HSE06 hybrid DFT gives Al2CO (I-42d) an average volume per atom of 11.1 A^3/atom.
HSE06 hybrid DFT predicts that magnesium hafnium nitride (Mg4HfN4) (P-1) has a theoretical min. direct gap of 2.49 eV.
Experiment gives MgMoO4 (C2/m) a formation enthalpy of -329.9 kcal/mol (298 K). HSE06 hybrid DFT predicts that magnesium molybdenum oxide (MgMoO4) (P-1) has a formation energy per atom of -2.28 eV per atom.
r2SCAN meta-GGA gives Sc2Pt2GeTe (I-42d) a mass per unit volume of 9.16 g cm⁻³, an E_hull (compound itself excluded from the hull) of 39 meV/atom and a cohesive energy per atom of 5.45 eV per atom.
r2SCAN meta-GGA predicts that gadolinium oxide (Gd2O3) (C2/m) (remark: the magnetic order is undecided) has a maximum local moment m_max of 6.85 μB, a μ0M of 0.00 T and a min(E_non-FM) − EFM of -5 meV per magnetic atom.
r2SCAN meta-GGA predicts that hafnium tin oxide (HfSnO3) (R-3c) (spin-restricted) has an average volume per atom of 13.7 A^3/atom.
Boltzmann equation in r²SCAN+rVV10 predicts that Pt7I2Br12 (Cmce) (temperature: 300) has an average phonon linewidth-to-frequency ratio at room temperature from the Boltzmann transport equation with r2SCAN of 2.41 % and a proportion of κL due to wave-like phonon tunnelling at room temperature (Boltzmann equation, r2SCAN) of 17.59 %.
r²SCAN+rVV10 predicts that PbSiAsO6 (P312) has an incompressibility of 163 GPa.
r2SCAN meta-GGA gives potassium nickel fluoride (KNiF5) (P2_12_12_1) a formation energy per atom of -2.19 eV per atom.
r²SCAN+rVV10 gives sodium lithium palladium hydride (NaLiPdH6) (F-43m) an average volume per atom of 10.1 A^3/atom.
HSE06 hybrid DFT gives barium calcium tin oxide (Ba4Ca2Sn9O24) (C2/m) a theoretical energy gap of 3.92 eV.
DFT (PBEsol) predicts that barium thorium nitride (BaThN4) (C2) has a total magnetic moment per atom of 0.00 μ_B/atom.
HSE06 hybrid DFT predicts that YInN2 (R-3m) has a theoretical min. direct gap of 3.00 eV and a theoretical band gap with SOC of 2.74 eV.
r²SCAN+U predicts that double perovskite La2NiMnO6 (P2_1/c) has a mass per unit volume of 6.93 g cm⁻³ and an E_hull (compound itself excluded from the hull) of -49 meV/atom.
HSE06 hybrid DFT gives SiP2O7 (P6_3/m) a total magnetic moment per atom of 0.00 μ_B/atom.
r2SCAN meta-GGA predicts that BeGeN2 (Pna2_1) has a fraction of the positive contribution to thermal expansion canceled by modes with negative Grüneisen parameters at room temperature (r2SCAN) of 0.00 % and a r2SCAN full-QHA average linear CTE at room temperature of 4.2 10⁻⁶/K.
Boltzmann equation in PET-MAD, on a structure that the potential relaxed and DFT didn't predicts that BeAl2As2Te (P3m1) (temperature: 300) has an isotropic average of the lattice thermal conductivity κl at room temperature from MLP-based BTE calculations of 47.65 W/m-K, a lattice thermal conductivity along the most conductive direction at room temperature from the Boltzmann transport equation with a machine-learned potential of 51.57 W/m-K, a lowest directional lattice thermal conductivity at room temperature from the Boltzmann transport equation with a machine-learning interatomic potential of 39.81 W/m-K, an anisotropy factor κ_lat(max)/κ_lat(min) at room temperature from the BTE with MLIP force constants of 1.30, an average isotopically pure lattice thermal conductivity at room temperature (BTE, machine-learning potential) of 52.49 W/m-K and a MLIP-BTE average phonon linewidth normalized by frequency at room temperature of 0.36 %.
HSE06+TS (on r²SCAN+D4's structures) predicts that As2Te2S (R-3m) (scheme: MBD, parts: layers) has an interlayer binding energy at the HSE06+TS level of 17.5 meV Å⁻².
rev-vdW-DF2 gives NbS2 (C2/m) an average volume per atom of 19.1 A^3/atom.
In the lab, Na2Si2O5 (Pbcn) shows a formation enthalpy of -589.22 kcal/mol (α, 298 K, form stable above 951 K). r2SCAN meta-GGA predicts that alpha-Na2Si2O5 has a formation energy per atom of -2.72 eV per atom.
r²SCAN+rVV10 predicts that NaAgGaAlO4 (P3m1) has a DOS effective mass of electrons mde of 0.58 m0, a hole density-of-states effective mass of 18.18 m0, a minimum energy separation to the next conduction band for states near the CBM of 2.11 eV, a lightest principal electron mass of 0.49 m0, a maximum directional electron effective mass of 0.68 m0 and an energy of the lowest opposite-spin conduction state above the conduction band minimum of 0.00 eV.
r2SCAN meta-GGA gives intermetallic YSc2Zr (R-3m) a mass per unit volume of 4.25 g cm⁻³, an E_hull (compound itself excluded from the hull) of 117 meV/atom, a cohesive energy per atom of 4.36 eV per atom and a DOS(EF) of 1.32 per eV per atom.
r2SCAN meta-GGA gives intermetallic GdMnNi2Cu2(221) surface (Cmmm) an electron work function of 3.74 eV.
r2SCAN meta-GGA gives lithium chromium titanium nitride (Li2CrTi9N12) (Cmmm) an average volume per atom of 9.3 A^3/atom.
r2SCAN meta-GGA gives the (100) surface of Cs5SiBiAs2 (Pnma) (remark: perhaps lowered by a distortion) a γ_surf of 0.17 J m⁻².
r2SCAN meta-GGA gives potassium lutetium molybdenum oxide (KLuMo2O8) (Pbcn) an incompressibility of 38 GPa.
r²SCAN+rVV10 gives InSCl (P3m1) a modulus of rigidity of 8 GPa and an E of 21 GPa.
r2SCAN meta-GGA gives Li2Ge2(AsO6)(AsO4) (R3) a total magnetic moment per atom of 0.00 μ_B/atom.
r²SCAN+rVV10 gives Na2SeO3 (P2_1/c) a modulus of rigidity of 25 GPa and an E of 62 GPa.
r2SCAN meta-GGA gives the (111) surface of Ba6Sn2NH (Fm-3m) an ionization energy of 2.46 eV.
r2SCAN meta-GGA gives BaThIr2Si6 (P4mm) a total magnetic moment per atom of 0.00 μ_B/atom.
r2SCAN meta-GGA predicts that BaLa2ZnTe4S (I4/mcm) has a mass per unit volume of 5.95 g cm⁻³, an E_hull (compound itself excluded from the hull) of 124 meV/atom and a cohesive energy per atom of 4.25 eV per atom.